First-principles data

r2SCAN+D4 predicts that GeBi2Po2Te2 (space group #166) has a D_calc of 8.14 g cm⁻³ and a formation energy with respect to competing phases of 56 meV per atom. r2SCAN gives CaZnS2 (space group P3m1) a D_calc of 3.20 g cm⁻³, a formation energy with respect to competing phases of 166 meV per atom and an E_coh per atom of 3.92 eV per atom. r2SCAN+U gives Li4Co3CrO8 (space group #166) a D_calc of 4.90 g cm⁻³ and a formation energy with respect to competing phases of 4 meV per atom. r2SCAN gives Mg2ZrO3 (space group #194) a D_calc of 5.05 g cm⁻³, a formation energy with respect to competing phases of 79 meV per atom and an E_coh per atom of 5.81 eV per atom. r2SCAN predicts that LuAlO2F2 (space group #15) has a D_calc of 7.00 g cm⁻³, a formation energy with respect to competing phases of 71 meV per atom and an E_coh per atom of 6.38 eV per atom. r2SCAN+rVV10 gives Mg2(SO4)S (space group #17) a D_calc of 2.64 g cm⁻³, a formation energy with respect to competing phases of 93 meV per atom and an E_coh per atom of 4.65 eV per atom. r2SCAN predicts that La3Ir3O11 (space group Pn-3) has a D_calc of 9.06 g cm⁻³, a formation energy with respect to competing phases of -14 meV per atom, an E_coh per atom of 5.99 eV per atom and a density of states at the Fermi level of 0.24 per eV per atom. r2SCAN predicts that Ta4CoC2 (space group #63) has a D_calc of 14.49 g cm⁻³, a formation energy with respect to competing phases of 45 meV per atom, an E_coh per atom of 7.95 eV per atom and a density of states at the Fermi level of 0.52 per eV per atom. r2SCAN predicts that VWCu2 (space group #216) has a D_calc of 11.25 g cm⁻³, a formation energy with respect to competing phases of 495 meV per atom, an E_coh per atom of 4.65 eV per atom and a density of states at the Fermi level of 1.11 per eV per atom. r2SCAN+rVV10 predicts that Bi2AlO5 (space group P21) has a D_calc of 8.04 g cm⁻³, a formation energy with respect to competing phases of 40 meV per atom and an E_coh per atom of 4.77 eV per atom. BEEF-vdW predicts that CuZn2AlTe4 (space group #121) has a D_calc of 5.16 g cm⁻³. r2SCAN+rVV10 gives LaTiSbS6 (space group #36) (spin-paired calculation) a D_calc of 4.16 g cm⁻³ and an E_coh per atom of 4.60 eV per atom. r2SCAN gives YMo2N3 (space group P-3) a D_calc of 7.32 g cm⁻³, a formation energy with respect to competing phases of 34 meV per atom, an E_coh per atom of 5.98 eV per atom and a density of states at the Fermi level of 0.11 per eV per atom. r2SCAN gives Na4SrLa3V6W2O24 (space group #5) a D_calc of 6.03 g cm⁻³, a formation energy with respect to competing phases of 28 meV per atom, an E_coh per atom of 6.07 eV per atom and a density of states at the Fermi level of 0.12 per eV per atom. In the lab, CaB2O4 (calciborite, Pccn) shows a density of 2.89 g/cm³ (calculated from X-ray cell). r2SCAN gives CaB2O4 (space group #4) a D_calc of 3.33 g cm⁻³, a formation energy with respect to competing phases of 49 meV per atom and an E_coh per atom of 6.54 eV per atom. r2SCAN gives Fe8Co2Al9Si (space group #83) a D_calc of 5.71 g cm⁻³, a formation energy with respect to competing phases of 50 meV per atom, an E_coh per atom of 4.45 eV per atom and a density of states at the Fermi level of 0.27 per eV per atom. r2SCAN predicts that Ba2HfReN5 (space group #11) has a D_calc of 7.87 g cm⁻³, a formation energy with respect to competing phases of -90 meV per atom and an E_coh per atom of 5.86 eV per atom. r2SCAN+U predicts that Zn7Fe22O40 (space group #1) has a D_calc of 5.15 g cm⁻³. r2SCAN+rVV10 gives ScVAsSe2 (space group #10) a D_calc of 5.22 g cm⁻³, a formation energy with respect to competing phases of 84 meV per atom, an E_coh per atom of 4.78 eV per atom and a density of states at the Fermi level of 0.17 per eV per atom. r2SCAN gives Mn7OsIr2Ga2 (space group #119) a D_calc of 10.94 g cm⁻³, a formation energy with respect to competing phases of -3 meV per atom, an E_coh per atom of 4.56 eV per atom and a density of states at the Fermi level of 0.33 per eV per atom. r2SCAN+rVV10 predicts that Al2BiSb (space group #115) has a D_calc of 5.24 g cm⁻³, a formation energy with respect to competing phases of 15 meV per atom and an E_coh per atom of 3.31 eV per atom. In the lab, Ca2SiO4 (P21/c) shows a density of 3.28 g/cm³ (monoclinic (belite)). r2SCAN gives larnite (Ca2SiO4) a D_calc of 3.33 g cm⁻³ and an E_coh per atom of 6.20 eV per atom. r2SCAN predicts that LaSc2N3 (space group #194) has a D_calc of 4.54 g cm⁻³, a formation energy with respect to competing phases of 316 meV per atom, an E_coh per atom of 6.04 eV per atom and a density of states at the Fermi level of 0.04 per eV per atom. r2SCAN gives Mg3ZnO4 (space group Cm) a D_calc of 3.56 g cm⁻³, a formation energy with respect to competing phases of 82 meV per atom and an E_coh per atom of 4.80 eV per atom. r2SCAN gives Ba3CS (space group #12) a D_calc of 4.02 g cm⁻³, a formation energy with respect to competing phases of 133 meV per atom, an E_coh per atom of 4.22 eV per atom and a density of states at the Fermi level of 0.38 per eV per atom. r2SCAN+U gives MnFe2IrO6 (space group #2) a D_calc of 6.88 g cm⁻³ and a formation energy with respect to competing phases of 97 meV per atom. r2SCAN predicts that InTiO (space group #5) has a D_calc of 6.23 g cm⁻³, an E_coh per atom of 5.14 eV per atom and a density of states at the Fermi level of 0.24 per eV per atom. In the lab, CaCO3 (Pnma) shows a density of 2.93 g/cm³ (aragonite, mineral specific gravity). In the lab, CaCO3 (R-3c) shows a cohesive energy of 2849.3 kJ/mol (298 K, standard enthalpy of atomisation). r2SCAN predicts that aragonite (CaCO3) has a D_calc of 2.97 g cm⁻³, a formation energy with respect to competing phases of -223 meV per atom and an E_coh per atom of 6.08 eV per atom. r2SCAN+U predicts that CoAlO3 (space group R3c) has a D_calc of 5.22 g cm⁻³ and a formation energy with respect to competing phases of 24 meV per atom. r2SCAN predicts that Ru3Pd (space group P-3m1) has a D_calc of 12.29 g cm⁻³, a formation energy with respect to competing phases of 7 meV per atom, an E_coh per atom of 5.74 eV per atom and a density of states at the Fermi level of 0.93 per eV per atom. As measured, SmFeO3 (perovskite, Pnma) has a density of 7.257 g/cm³ (from unit-cell volume). r2SCAN predicts that SmFeO3 (space group #161) has a D_calc of 7.25 g cm⁻³ and a formation energy with respect to competing phases of 38 meV per atom. r2SCAN predicts that AlV14N15 (space group #160) has a D_calc of 6.21 g cm⁻³, a formation energy with respect to competing phases of 23 meV per atom, an E_coh per atom of 6.04 eV per atom and a density of states at the Fermi level of 0.09 per eV per atom.